* antifluorite K2S: HSE06 calculated energy gap 3.31 eV
* Cs2La3YCl14 (Cmcm): r²SCAN calculated energy gap 4.24 eV
* Cs2GeF6 (Fm-3m): HSE06 calculated energy gap 8.86 eV
* MgIr3B (Pm-3m): r²SCAN calculated energy gap 0.00 eV
* Cs2ScInBr6 (P-6m2): HSE06 calculated energy gap 2.30 eV
* GdMg7 (R-3m): PBE calculated energy gap 0.00 eV
* BiScO3 (R3c): HSE06 calculated energy gap 4.22 eV
* Ba5Cr5O14 (P-3m1): r2SCAN+U calculated energy gap 0.21 eV